At the HISS level, O interstitial near the amorphous HfO2/amorphous Al2O3 interface (within amorphous Al2O3, 1.5 Å off interface 1, attached to 2 O in charge state q = +2, to 2 Al and 1 Hf in charge state q = -2) (remark: one site in one model; a metastable level in HSE06; the glass itself may hold the carrier; the same calculation in HSE06 missed its lab check) shows a thermodynamic charge-state transition energy (+2/+1) measured from the valence band top of amorphous HfO2 of 0.52 eV and a thermodynamic charge-state transition energy (+1/0) measured from the valence band top of amorphous HfO2 of 0.51 eV.
According to HSE06 hybrid DFT, a regular Si atom (as a self-trapping site) near the interface of amorphous HfO2 on amorphous SiO2 (2.2 Å from interface 1 in a-SiO2, coordinated by 4 O) (remark: one site in one model; this method missed its lab check) has a thermodynamic charge-state transition energy (0/-2) measured from the valence band top of amorphous HfO2 of 5.54 eV, a conduction band minimum of amorphous HfO2 minus the (0/-2) charge transition level of 0.02 eV, a thermodynamic charge-state transition energy (0/-2) measured from the valence band top of amorphous SiO2 of 6.35 eV and a conduction band minimum of amorphous SiO2 minus the (0/-2) charge transition level of 1.13 eV.